First-principles data

Calculations on the gas-phase reaction AsH2(SiH3) → AsH + SiH4 with ωB97M-V//PBE0-D3(BJ) in PySCF (remark: not checked against measurements) yield a reaction enthalpy change, ΔH_rxn (298 K) of 182.1 kJ mol⁻¹.
Calculations on wurtzite-type AlN with zinc substituted on 16.7% and hafnium on 16.7% of the cation sites ((0001) growth plane, +2% biaxial strain, one quasi-random Al₃₂Zn₈Hf₈N₄₈ simulation cell, free of domain walls) with r2SCAN meta-GGA (remark: the same calculation in r2SCAN+rVV10 missed its lab check) yield an effective piezoelectric coefficient d33,f of a clamped film along the film normal of 11.95 pm/V.
With LAK ΔSCF on r2SCAN geometries, we obtain for a Zn atom (with a share of the trapped electrons; neighbours O at 1.95, 1.97 and 1.99 Å; nearest metal Zn at 2.63 Å; 2.49 Å from the defect) at interstitial H (charge -1; as a hydroxyl; nearest metals Zn at 2.4 Å, Zn at 2.5 Å, Zn at 2.5 Å, Zn at 2.6 Å and Zn at 2.7 Å) in amorphous indium-zinc oxide (1:5 In:Zn) (remark: not checked against measurements; a learned potential made the glass; metals trap two of the electrons, and in HSE06 such forms are almost never as stable as charge +1; includes a lasting rearrangement of the glass; without the cell's charged background, about 0.2 eV higher per unit of positive charge) a Zn 2p core-level binding energy shift relative to the Zn average in the defect-free film of 0.24 eV.
Calculations on an O atom (bonded to 2 Ta at 2.16 to 2.23 Å and 2 Hf at 2.22 to 2.31 Å; 1.8 Å from the defect's centre; 1.9 Å into the amorphous HfO2 from the electrode's outer plane) at an O vacancy (2.0 Å into the amorphous HfO2 from the electrode's outer plane) in a stack of a-HfO₂ between two TaN(001) contacts (4.8 extra O/nm²) with r2SCAN ΔSCF (remark: atoms' shifts narrowly missed their lab check; one small model of the interface; the stack has a lower, rebuilt form; includes a wider rearrangement of the stack; atoms move off their sites; a lower structure may be missing; the shift's zero is unsure by a few tenths of an eV) yield a shift in the oxygen 1s core-electron binding energy from its mean between 3 and 5.5 Å from the metal in defect-free amorphous HfO₂ of -0.33 eV.
Calculations on a vacancy of O in HfZrO4 [Pc] (polar orthorhombic phase, Hf and Zr in alternate (001) planes, charge +2, on the O site with 2 Hf at 2.04 to 2.14 Å and 1 Zr at 2.17 Å, atom: Zr with 6 O at 2.02 to 2.19 Å, 2.4 Å from the defect) with HSE06 ΔSCF on r2SCAN geometries (remark: such values missed their lab check, which had only other elements) yield a Zr 3d core-level binding energy shift from the defect-free crystal of 0.34 eV.
Calculations on the C_Al–Oᵢ complex in alpha-Al₂O₃ [R3̄c] (charge -1, C1 symmetry, local vibrational mode: the 2nd highest of 3, mainly a stretch of O-C) with r2SCAN meta-GGA yield a proportion of the vibrational mode's kinetic energy localised on the carbon of the defect of 0.55, a mode kinetic energy fraction on O at 1.34 Å from the defect's C of 0.34, a proportion of the vibrational mode's kinetic energy localised on the oxygen of the defect of 0.04 and an angle between the c axis and the displacement of the defect C atom of 51 °.
Calculations on interstitial Cl in amorphous In-Ga-Zn oxide (In:Ga:Zn = 2:1:1) (mean over sites, Fermi level at the conduction band minimum, against ½Cl2) with HSE06 hybrid DFT (remark: a learned potential made the glass; not checked against measurements) yield a defect formation energy E^f[X^q] for q = -1 of -0.71 eV.
Calculations on tetragonal SnP (structure optimized with r2SCAN) with LAK + Boltzmann transport with a constant mean free path (remark: the same calculation in r2SCAN missed its lab check; so anisotropic that a polycrystal's value can lie far from the mean) yield an ordinary low-field Hall coefficient RH for B ∥ a at 295 K (negative for electrons) of -2.85 ×10⁻¹⁰ m³/C, an ordinary part of the weak-field Hall coefficient at 295 K for H//c (RH < 0 if electron-like) of -2.85 ×10⁻¹⁰ m³/C and an ordinary Hall effect (OHE) coefficient averaged over orientations at 295 K (weak field, negative for electrons) of -2.85 ×10⁻¹⁰ m³/C.
Calculations on a Ga atom (bonded to 4 O; 3.99 Å from the defect) at interstitial H (charge -1; as a hydroxyl; nearest metals Ga at 2.4 Å, Ga at 2.4 Å, Ga at 2.5 Å, Ga at 2.8 Å and Ga at 3.2 Å) in amorphous Ga₂O₃ with HSE06 on r2SCAN geometries (remark: such values missed their lab check; a learned potential made the glass; metals trap two of the electrons, and in HSE06 such forms are almost never as stable as charge +1; includes a lasting rearrangement of the glass; the sign means little, as η is near 1) yield a ⁷¹Ga quadrupolar coupling constant C_Q of -18.7 MHz.
With CCSD(T)//ωB97X-D3(BJ), we obtain for electron-induced ion-pair dissociation of gaseous B₂Br₄ into BBr₂⁺ and BBr₂⁻ (parent molecule: diboron tetrabromide) (remark: not checked against measurements) a thermochemical reaction threshold ΔE(0 K) of 9.73 eV.
Calculations on the Fᵢ defect in bixbyite In₂O₃ [Ia3̄] (global-minimum configuration found for each charge state) with r2SCAN meta-GGA (remark: not checked against measurements) yield a lowest eigenvalue of the elastic dipole tensor in charge state -1, with the Fermi level at the VBM (positive for lattice expansion) of 4.2 eV, an intermediate principal value of the elastic dipole tensor (positive = expansive) for charge state -1, Fermi level at the VBM of 8.1 eV and a P1 in the -1 charge state for EF = Ev (elastic dipole principal values ordered P1 ≥ P2 ≥ P3, positive for dilatation of the crystal) of 8.1 eV.
With rev-vdW-DF2, we obtain for the reaction cyclo[CH(O)CHCHCHCH]* → CHCHCHCHCHO* on Cu(111) a C···C distance in the TS, breaking bond of 2.15 Å, an imaginary frequency of the transition state (magnitude, rigid slab) of 305 1/cm, a Q_ads^TS (Bader, net) of -0.72 e and a zero-point energy correction to the forward activation energy of -0.07 eV.
With r2SCAN + T-matrix and Boltzmann transport, we obtain for the Be_Si defect in β-SiC (net charge -1, 1 unpaired e⁻, 1E20 defects/cc, free-carrier scattering omitted) (remark: this method missed its lab check on dopants that give free carriers; the defect's scattering is probably a little low; leaves out scattering by the defect's spin or reorientation; may not be converged in the phonon mesh) a relative decrease in lattice thermal conductivity κL at 300 K of 43 % and a thermal resistivity increment ΔW (300 K) of 1.5 m K/kW.
Calculations on the third transition state in the aqueous cleavage of the Si-O bond of SiF3-OSiH3 (a cluster model of SiO2) by water (helped by ethylenediamine) (3 further explicit waters, etchant at 1 mol/L, associative path; at this point: Si-O breaks and H transfer) with B3LYP-D4/C-PCM yield a Si–O distance to the leaving group of 2.456 Å and an imaginary frequency magnitude of 76 1/cm.
With HSE06//r2SCAN+rVV10, we obtain for the removal of one surface atom as In(g) on initially bare InP(110), after adsorbing 8.2 HF per nm² (1.47 nm² cell) (remark: not checked against measurements; a rebuilt layer, which a real surface needn't reach; an upper bound) a lowest-energy removal cost among the sites examined, any ligands taken off the surface of 4.80 eV.
With r2SCAN-D4//ωB97X-D3(BJ), we obtain for gaseous RhF2(NH2) (name: amidodifluororhodium) (remark: not checked against measurements) a vertical detachment energy of the anion of 2.76 eV.
Calculations on (1-ethyl-1,4-cyclohexadiene)(ethylbenzene)ruthenium adsorbed on pristine TiN(100) (simulation cell cross-section 1.16 nm²) with optB88-vdW//r2SCAN+rVV10 (remark: not checked against measurements; a lower, reacted state exists; crowded by its periodic images) yield an adsorption energy for molecular (undissociated) adsorption, negative if favourable of -1.31 eV.
Calculations on an O atom (bonded to 2 Si at 1.63 to 1.64 Å with an angle of 115°; 5.7 Å into the amorphous SiO2 from the interface at the C face (000-1) of 4H-SiC) in a stack of 4H-SiC with a nitrided SiO₂ dielectric on its polar faces with HSE06 ΔSCF (remark: atoms' shifts narrowly missed their lab check; one small model of the interface) yield an O 1s chemical shift from the average binding energy in the bulk-like region of the amorphous SiO₂ of -0.03 eV.
With r2SCAN+rVV10, we obtain for the etch step (*O)3Si(CH3) + HF(g) + HF(g) → (*O)3SiF + CH4(g) + HF(g) (HF replacing CH3, with a second HF as the proton's relay) on amorphous SiO₂ slab with 4.1 Si-bound CH₃ groups per nm² of surface (scission of the 1.84 Å bond at the Si with starting bonds Si-O 1.61, 1.64, 1.66 Å and Si-C 1.84 Å, in-plane cell area 1.45 nm²) (remark: one patch of a glass that a learned potential made; one site of one small amorphous model) a Si-F distance at the transition state (a bond that the reaction forms) of 2.30 Å, a F-H distance at the transition state (a bond that the reaction forms) of 1.18 Å, a C-H distance at the transition state (a bond that the reaction forms) of 1.20 Å, a F-H distance at the transition state (a bond that the reaction breaks, shorter of two) of 1.11 Å, a F-H distance at the transition state (a bond that the reaction breaks, longer of two) of 1.52 Å and a silicon–carbon separation in the transition state for the bond that breaks of 2.05 Å.
Calculations on the Ge-Ge bond-breaking attack of HF₂⁻(aq) on the GeH₂(GeH₃)-GeH₃ cluster model of germanium (microsolvated by 3 additional H2O, c(etchant) = 1 mol/L, direct path without an adduct) with LC-ωPBE-D3(BJ)/SMD//B3LYP-D4 (remark: this method missed its lab check; a lower path may exist; ωB97M-V's barriers for Ge and SiGe are far above those from measured etch rates) yield a largest free energy barrier at 25 °C measured from the reactants or any preceding minimum of 162.8 kJ mol⁻¹ and a log10 of the Eyring rate constant per bond (s⁻¹) at 25 °C and 1 M etchant of -15.7.
Calculations on bis(ethylcyclopentadienyl)ruthenium adsorbed on a full inhibitor layer of pyridine (bound by pyridine → pyridine*; 2.5 per nm²), less one molecule per cell, on bare (0001) face of ruthenium (simulation cell cross-section 1.57 nm²) with optB88-vdW//r2SCAN+rVV10 (remark: not checked against measurements) yield an adsorption energy for molecular (undissociated) adsorption, negative if favourable of -1.35 eV.
Calculations on the In_Sn defect in rutile SnO₂ (charge -1, atom: Sn with 6 O at 2.03 to 2.08 Å, 3.2 Å from the defect) with r2SCAN ΔSCF (remark: such values missed their lab check, which had only other elements) yield a Sn 3d core-level binding energy shift from the defect-free crystal of -0.51 eV, a Sn 3d initial-state CLS vs. defect-free bulk of -0.52 eV and a core-hole screening component of the tin 3d XPS chemical shift vs. the defect-free crystal of 0.01 eV.
With ωB97M-V//r2SCAN+rVV10, we obtain for the reaction Cl* + SiMe3(NMe2) → NMe2* + SiMe3Cl (SiMe3(NMe2) = (dimethylamino)trimethylsilane) on dimerized Si(100)-(2×1) surface saturated with one Cl atom per dimer atom (simulation cell cross-section 1.18 nm²) (remark: not checked against measurements) a ΔE_rxn (separated reactants → adsorbed products) of -0.65 eV, an energy of the separated products relative to the separated reactants of -0.33 eV and a reaction energy for desorption of the gaseous product of 0.32 eV.
Calculations on gaseous CrO2HEt⁺ (doublet, rearranged, cation of: ethylhydridodioxochromium) with ωB97X-D3(BJ) yield a net Hirshfeld charge on the Cr atom of 0.86 e, a lowest O Hirshfeld atomic charge of -0.29 e, a most positive Hirshfeld charge on a single O atom of -0.18 e, a Hirshfeld atomic spin population of chromium of 1.18, a lowest Hirshfeld spin population (Nα − Nβ) on one O atom of -0.13 and a highest Hirshfeld spin population among the oxygen atoms of 0.01.
With HSE06 hybrid DFT, we obtain for interstitial N in monoclinic HfO2 [P21/c] (net spin 0 μB at charge +3 and 1 μB at charge +2) (remark: from an extrapolated curve; such barriers missed their lab check, and real ones can be far lower) a classical electron trapping barrier from configuration-coordinate potential energy curves, defect charge +3 before capture of 2.23 eV.
With HISS, we obtain for an O vacancy in amorphous In-Zn oxide (In:Zn = 5:1) (174-atom sample no. 3) (remark: a learned potential made the glass; not checked against measurements; corrected for the glass's own relaxation) an Em (long-range, from the deepest site), q = +2 of 1.63 eV.
With r2SCAN + Boltzmann transport with a constant mean free path, we obtain for trigonal LiYCu₂P₂ [P3̄m1] (structure optimized with r2SCAN) (remark: this method missed its lab check; the bands' parts of the mean Hall coefficient nearly cancel, so unequal scattering could change even its sign) an effective carrier density derived from the magnitude of the averaged Hall coefficient at 295 K of 0.352 ×10²² cm⁻³ and a Hall-effect mobility at 295 K per nm of carrier mean free path of 1.95 cm2/V·s.
With a collision-limit estimate on ωB97M(2)//PBE0-D3(BJ) with Lindemann falloff, we obtain for the gas-phase reaction SiH2I2 → SiHI2 + H (remark: not checked against measurements) an upper-limit log10 k (k in s⁻¹) at 300 °C with 100 Pa of N₂ as bath gas of -18.3.
Calculations on As on Al's site in YAl3N4 [Cm] (an ordered alloy, on the 2a site with 4 N neighbours at a mean 1.96 Å) with r2SCAN with HSE06 band edges yield an E_ZPL (electron capture, initial charge +1) of 2.10 eV, a structural relaxation energy after a defect of charge +1 captures an electron of 0.92 eV, a mean energy of the phonons coupled to electron capture by a center of charge +1 of 59 meV, a S (Huang–Rhys, lower bound) for e⁻ capture at q = +1 of 15.7, a classical CC-diagram barrier to nonradiative electron trapping by a defect of charge +1 of 0.37 eV and an emission FWHM at 300 K for electron capture in charge state +1 of 0.61 eV.
Calculations on a single Mn dopant replacing a host atom 4.6 Å under the Ta(110) surface with rev-vdW-DF2 (remark: a lower magnetic state may have been missed) yield a Mn z-coordinate relative to the top atoms of the clean slab (positive towards vacuum) of -4.63 Å, a Δr(Mn) relative to the lattice site of 0.06 Å, a minimum Mn–Ta interatomic distance of 2.74 Å, an atoms-in-molecules (AIM) charge of manganese of -0.54 e and a maximum displacement of the host atoms of 0.15 Å.
Calculations on t-phase (P42/nmc) ZrO₂ with La and Ga dopants on 6.25% and 6.25% of the cation sites and compensating vacancies on 3.12% of the O sublattice (cell and ions relaxed to zero stress, single Zr₂₈La₂Ga₂O₆₂ SQS cell) with r2SCAN+rVV10 yield an effective number of nearest neighbors of O of 3.2 and a mean bond length around O of 2.137 Å.
With TASK on r2SCAN geometries, we obtain for C-doped InP (F-43m, 6.1×10²⁰ cm⁻³, 3.12% of In sites substituted) (periodic array of neutral dopants, at the undoped r2SCAN+rVV10 lattice, site symmetry 3m, no spin-orbit coupling) (remark: not checked against measurements; another form is close in energy, and other methods may prefer it) a doping-induced shift of the lowest sublevel of the split conduction band edge (majority spin) of -0.471 eV, a fraction of the majority-spin conduction-band-edge spectral weight in the lowest of its split levels of 50 %, an energy shift upon doping of the second-lowest majority-spin level of the split conduction band minimum of 0.316 eV and a spectral weight of the second-lowest level into which the conduction band edge splits (majority spin) of 39 %.